Simulation summary

hexagonal BCaNaS3 in P-6 was studied in r2SCAN+rVV10, where its net magnetic moment equals 0.0 μB per atom.
Within DFT (r2SCAN), Ac3Cu2Se2 in R-3m is found to have a net magnetic moment of 0.0 μB per atom.
Within DFT (r2SCAN), rhombohedral Cd2O12Rb2W3 in R3 is found to have a net magnetic moment of 0.0 μB per atom.
Within DFT (r2SCAN), orthorhombic Ru4Y3Zn7 in Immm is found to have a net magnetic moment of 0.0 μB per atom.
monoclinic Be2Br6Mg in C2/m was studied in rev-vdW-DF2, where its net magnetic moment equals 0.0 μB per atom.
Within DFT (r2SCAN), orthorhombic AlCdSbTe in Pmm2 is found to have a net magnetic moment of 0.0 μB per atom.
Within r2SCAN+rVV10, orthorhombic K3Se4Ta in Pnma is found to have a net magnetic moment of 0.0 μB per atom.
Within DFT (r2SCAN), tetragonal O9P2Si2 in I4/m is found to have a net magnetic moment of 0.0 μB per atom.
Within DFT (r2SCAN), hexagonal tungsten monocarbide in P6_3/mmc is found to have a net magnetic moment of 0.0 μB per atom.
Within DFT (r2SCAN), TlPb2Te2Cl in I4/mmm is found to have a net magnetic moment of 0.0 μB per atom.
orthorhombic HfKLiTe3 in Pnma was studied in DFT (r2SCAN), where its net magnetic moment equals 0.0 μB per atom.
Y2HfZrSb2 in P-4m2 was studied in DFT (r2SCAN) (remark: the magnetic order is undecided), where its net magnetic moment equals 0.1 μB per atom.
trigonal zinc iodate in P3 was studied in r2SCAN+rVV10, where its net magnetic moment equals 0.0 μB per atom.
Hf2Zr3Ir3N in P63/mcm was studied in DFT (r2SCAN), where its net magnetic moment equals 0.0 μB per atom.
Within DFT (LDA), trigonal NNb2S2 in P-3m1 is found to have a net magnetic moment of 0.0 μB per atom.
TiMoSn in Cmcm was studied in DFT (r2SCAN) (remark: the magnetic order is undecided), where its net magnetic moment equals 0.1 μB per atom.
Within r2SCAN+rVV10, trigonal BiCl2Lu2 in P-3m1 is found to have a net magnetic moment of 0.0 μB per atom.
Within DFT (r2SCAN), monoclinic H4RhY in C2/m is found to have a net magnetic moment of 0.0 μB per atom.
monoclinic Pt2Sc3Y2 in C2/c was studied in DFT (r2SCAN), where its net magnetic moment equals 0.0 μB per atom.
Within DFT (r2SCAN), orthorhombic Ba2Bi2Pt in Imm2 is found to have a net magnetic moment of 0.0 μB per atom.
tetragonal barium squarate in I4/mcm was studied in r2SCAN+rVV10, where its net magnetic moment equals 0.0 μB per atom.
Within DFT (r2SCAN), Lu2HgO2Br4 in C2/m is found to have a net magnetic moment of 0.0 μB per atom.
Within r2SCAN+rVV10, NaBe2As2 in I4/mmm is found to have a net magnetic moment of 0.0 μB per atom.
Within DFT (r2SCAN), hexagonal Ca3N3Rh in P6_3/m is found to have a net magnetic moment of 0.0 μB per atom.